According to ωB97X-D3(BJ), gaseous GeH2 (name: germylene) has a zero-point energy correction of 0.304 eV. According to RPBE, a substitutional Li impurity (Li_Co) in alpha-Co has a m_loc (solute) of 0.0 Bohr magnetons and a defect-induced change in total magnetic moment of -1.9 Bohr magnetons. According to r2SCAN on r2SCAN+rVV10 geometries, reacted SiHMe3 (split into C3H9Si (on O) and H (on Ru)) on Ru(0001) with one hcp-bound O atom per four top-layer Ru atoms (2×2 periodicity) (θ = 0.99 nm⁻²) (remark: other products may be lower) has a work function Φ of the adsorbate/substrate system of 4.29 eV. According to harmonic transition-state theory on r2SCAN+rVV10//rev-vdW-DF2, the reaction TiBr4* → TiBr3* + Br* on Si-terminated C54-TiSi2(111) precovered with 8.8 Br per nm² (simulation cell of 1.36 nm² in the surface plane) (remark: the same calculation in rev-vdW-DF2 missed its lab check on clean surfaces' barriers; the surface itself rearranges; it may split as it lands; the layer has a lower arrangement that the search missed; the barrier may be too high, as the path starts above the reactants' lowest state; the layer rearranges into a higher form than its reference, and a lower one may exist; the search may have missed a lower arrangement of the layer; may include a further rebuilding of the surface; the layer is metastable; DFT didn't follow the whole path; may be too fast, as any rise to the separated fragments isn't counted) has a 200 °C forward rate constant, log10(k/s⁻¹) of -17.8, a 300 °C forward rate constant, log10(k/s⁻¹) of -12.6 and a 400 °C forward rate constant, log10(k/s⁻¹) of -8.9. At the r2SCAN with semicore states level, an In atom (bonded to 6 O at 2.11 to 2.37 Å) in amorphous phase of In-Ga-Zn-O with 4:2:3 cation stoichiometry (melt-quench model no. 3, without defects) (remark: such values missed their lab check, which had only other elements; a learned potential made the glass) shows a quadrupole coupling constant C_Q of ¹¹⁵In of -169 MHz. At the rev-vdW-DF2 level, Ni cluster with 3 atoms on H-covered Si(111), at one H per top Si atom (most stable isomer identified, with any surface reaction) (remark: the same calculation in r2SCAN+rVV10 missed its lab check; it reacts with the surface, and a lower structure may well be missing) shows a ΔE per atom relative to bulk metal of 0.82 eV. At the r2SCAN level, a free-standing 0.92 nm diameter [2-1-10] nanowire of TaN [P-6m2] (18 atoms per repeat, as Ta9N9, 300 K, current along the wire) (remark: not checked against measurements; magnetic here, unlike the bulk, perhaps spuriously; functionals differ widely on its moments) shows a ballistic conductance of 4.01 G₀, an area-specific ballistic conductance G_bal/A of 0.470 ×10¹⁵ S/m², a ratio of ballistic conductance per cross-sectional area to that of the bulk of 13.2, a ratio of electrical conductivity to that of the bulk for a common constant relaxation time of 13.7 and a relative contribution of the majority spin channel to the total ballistic conductance of 38 %. According to DD-r2SCAN, the F–Mg complex (F_O–Mg_Al) in alpha-Al₂O₃ (lowest formation energy configuration for each q) (remark: the pair may not be bound; not checked against measurements) has a (2-/0) charge transition level above the VBM of 9.35 eV, a pressure derivative of the (0/-2) level position above the valence-band maximum of 20 meV/GPa and a rate of change with pressure of EC − ET for the (0/-2) level of 31 meV/GPa. According to r2SCAN ΔSCF on r2SCAN+rVV10 geometries, a surface O atom (bonded to Si, and to Si of the adsorbate; 0.4 Å below the adsorbate-free surface's top heavy atom) beside the adsorbed product of the step O-SiH(NMe2)2* → O-SiH2(NMe2)* + MeN=CH2 (earlier: SiH(NMe2)3 binds at O-H and loses NMe2 as HNMe2) on amorphous SiO2 with 4.1 OH per nm² (coverage 0.69 per nm²) (remark: its lab check passed, but had no case like this; one small patch, and a learned potential made the glass; the surface is metastable, as it has a lower form; the product may have lower forms) has an O 1s core-electron binding energy (CEBE) from the adsorbate-free substrate's vacuum level on a scale anchored to one measured line of 538.24 eV, an O 1s relative binding energy (substrate line set to zero) of 0.03 eV, an O 1s CLS in the initial-state approximation, relative to the substrate peak of -0.05 eV and an O 1s core-level shift from the substrate line (final-state part only) of 0.08 eV. At the PBEsol level, boron-doped TiO₂ anatase (2 B in place of titanium and 1 vacant oxygen site in 12 formula units) (most stable of the configurations tested, unstressed, P1 space group, axes in the ideal anatase setting with a ≤ b) (remark: not checked against measurements; an anion lies between two sites, so this means little; includes local shifts around the defects) shows an avg. Ti polar shift ∥ a of 0.009 Å, a site-averaged Ti polar displacement δb of 0.010 Å and a mean polar off-centring of titanium along the c axis of 0.043 Å. At the r2SCAN level, Ge on Ga's site next to interstitial H in wurtzite GaN [P63mc] (charge 0, Cs symmetry, local vibrational mode: the 2nd highest of 3) shows a harmonic frequency shift on replacing the defect's hydrogen with deuterium of -377.1 1/cm and a ratio of harmonic wavenumbers before and after replacing the H atom in the defect with deuterium of 1.373. According to BEEF-vdW on rescaled rev-vdW-DF2 geometries, a single Ti-for-Rh substitution 0.2 Å under the mixed Al–Rh termination of RhAl(110) (remark: the same calculation in rev-vdW-DF2 missed its lab check on pure metals) has a substitutional energy of Ti at the Rh site (μ_Ti and μ_Rh from the pure solids) of 1.80 eV and an energy of the impurity at this site relative to the same kind of site 4.3 Å deep (negative means more stable here) of -0.57 eV. According to optB88-vdW//r2SCAN+rVV10, MoCl5 adsorbed on a full inhibitor layer of octylphosphonic acid (bound by OctPO3H2 + NH2* → PC8H18O3* + NH3; 4.3 per nm²) on a-Si₃N₄ with an areal density of 4.3 per nm² for NH₂ and 4.3 per nm² for NH (lateral cell area: 1.16 nm²) (remark: not checked against measurements; one patch of a glass that a learned potential made; the slab has a lower form) has an adsorption energy of the intact molecule, negative when bound of -0.72 eV. According to LDA, Hf₀.₅Zr₀.₅O₂, tetragonal, S.G. P42/nmc, 6.25% of cation sites occupied by Ce (in-plane cell vectors of the polar phase's (111) plane scaled by +3% biaxial strain, own orientation of lowest energy, one special quasi-random Hf₁₅Zr₁₅Ce₂O₆₄ cell) (remark: the same calculation in r2SCAN+rVV10 missed its lab check; the tetragonal cell is distorted, and is tetragonal only on average) has a ⟨ε^S⟩, static relative permittivity of 27.2, a static κ normal to the film at fixed strain, fourfold axis about 55° off the film normal of 24.2, a smallest eigenvalue of the static εr tensor at zero strain change of 20.9, an intermediate principal value of the clamped static dielectric tensor of 28.5 and a largest principal static dielectric constant at fixed strain of 32.3. According to r2SCAN, an interstitial O₂ molecule in 4:1:1 amorphous In-Ga-Zn oxide (ratio In:Ga:Zn) (0 charge state, spin-triplet O₂ molecule, neither O coordinated to a metal) (remark: a learned potential made the glass) has a d_O–O of 1.206 Å, a highest harmonic vibrational frequency of the defect atoms (host fixed) of 1560 1/cm and a mean Bader charge on those oxygen atoms of -0.06 e. According to ωB97M-V//PBE0-D3(BJ), the gas-phase reaction Ir(MeCp)(C2H4)2 + NH3 → Ir(NH2)(C2H4)2 + MeCpH (remark: not checked against measurements) has an enthalpy of reaction at 298 K of 229.2 kJ mol⁻¹, a Gibbs free energy of reaction at 298 K and 1 bar of 215 kJ mol⁻¹, a Gibbs free energy of reaction at 500 K and 1 bar of 205 kJ mol⁻¹ and a Gibbs free energy of reaction at 700 K and 1 bar of 195 kJ mol⁻¹. At the rev-vdW-DF2 level, diffusion of subsurface H toward the Ni/Si-terminated NiSi(111) surface (axes b < a < c, 1.3 H atoms/nm², from its most stable site up to 2.15 Å deep to that on the surface) (remark: not checked against measurements; a lower route may have been missed) shows an Ea (overall, without ZPE) of 0.01 eV, a ZPE correction to Ea of -0.03 eV and a kinetic prefactor (300 °C) of 9.7e+12 s⁻¹. According to optB88-vdW//r2SCAN+rVV10, the reaction Hf(NEtMe)4 → Hf(NEtMe)3* + NEtMe* (with further changes of bonds; Hf(NEtMe)4 = tetrakis(ethylmethylamido)hafnium) on model native oxide of Cu: Cu₂O(100), bridging OH coverage 5.6 per nm² (lateral cell area: 1.43 nm²) (remark: not checked against measurements; other bonds change too) has a reaction energy before product desorption, relative to the separated reactants, with the surface annealed of -2.47 eV. At the r2SCAN+rVV10 level, SiH2Cl2 adsorbed on H-capped germanium (100)-(2×1) surface, one H on each atom of the dimers (lateral cell area: 1.28 nm²) shows a change in the surface-normal dipole moment per cell on adsorption, positive if its positive end is on the vacuum side of 0.21 e Å, a ZPE correction to the adsorption energy of 0.01 eV and an entropy change upon adsorption within the harmonic approximation, T = 250 °C, p = 1 bar of -144 J/(mol K). According to r2SCAN, wurtzite-structure AlN with an overall cation-site Y fraction of 16.7% and the dopants placed only in every other basal plane (relaxed lattice, Al₄₀Y₈N₄₈ simulation cell, single ferroelectric domain) (remark: the same calculation in r2SCAN+rVV10 missed its lab check) has a piezo coefficient d33 of 7.6 pm/V, a piezo coefficient d31 of -3.2 pm/V, a piezo coefficient d15 of -4.5 pm/V and an effective piezoelectric coefficient d33,f of a clamped film along c of 5.10 pm/V. At the r2SCAN level, an O atom (neighbours Zn at 1.89 Å (which has 3 O), Zn at 2.00 Å (4 O), In at 2.11 Å (5 O), In at 2.26 Å (6 O); 2.7 Å from the defect) at an O vacancy holding one H (charge +1; as H on metal; the missing O was bonded to 2 In and 2 Zn; nearest metals Zn at 2.0 Å, In at 2.2 Å, In at 2.2 Å, Zn at 2.5 Å and Zn at 3.5 Å) in amorphous phase of In-Ga-Zn-O with 2:1:1 cation stoichiometry (remark: not checked against measurements; a learned potential made the glass; without the cell's charged background, about 0.2 eV higher per unit of positive charge; with the core hole its sign may differ) shows an initial-state contribution to the O 1s binding energy shift from the average over O atoms in the defect-free film of 0.88 eV and an initial-state ΔBE(O 1s) vs. the same atom without the defect of 0.60 eV. According to binary-encounter-Bethe (BEB) theory on Hartree-Fock orbitals with an ωB97M-V threshold, gaseous LaOCl (name: chlorooxolanthanum) (remark: not checked against measurements; Hartree-Fock's electronic state may differ from DFT's) has an electron-impact ionisation rate coefficient for Maxwellian electrons at kT = 2 eV of 4.2e-16 m³/s, an electron-impact ionisation rate coefficient for Maxwellian electrons at kT = 3 eV of 3.2e-15 m³/s, an electron-impact ionisation rate coefficient for Maxwellian electrons at kT = 5 eV of 1.8e-14 m³/s and an electron-impact ionisation rate coefficient for Maxwellian electrons at kT = 10 eV of 8.4e-14 m³/s. At the r2SCAN level, an In atom (bonded to 5 O; to 6 O without the defect; 2.24 Å from the defect) at an O vacancy holding one H (charge -1; as H on metal; the missing O was bonded to 3 In and 1 Zn; nearest metals Zn at 1.8 Å, In at 1.8 Å, In at 2.2 Å, Zn at 2.9 Å and In at 3.2 Å) in a-In-Zn-O (cation ratio In:Zn = 2:1) (remark: not checked against measurements; a learned potential made the glass; it may ionize in a larger cell; metals trap two of the electrons, and in HSE06 such forms are almost never as stable as charge +1; without the cell's charged background, about 0.2 eV higher per unit of positive charge; with the core hole its sign may differ) shows an initial-state contribution to the In 1s binding energy shift from the average over In atoms in the defect-free film of -0.03 eV and an initial-state ΔBE(In 1s) vs. the same atom without the defect of 0.15 eV. According to RPBE, As substituting for Si at the coincidence interface of tetragonal WSi2(110) with Si-terminated 3C-SiC(111) (1 solute per 0.71 nm², 4:9 surface unit cell match, twist angle 0.2°, SiC strain -1.7% and -2.5%) (remark: the same calculation in r2SCAN missed its lab check; an idealized interface, with no sites tried inside the SiC; includes a transfer of charge that parted faces wouldn't have) has a Rice-Wang strengthening energy per solute atom (positive = strengthening, negative = embrittling), solute remaining on the SiC surface of -1.38 eV.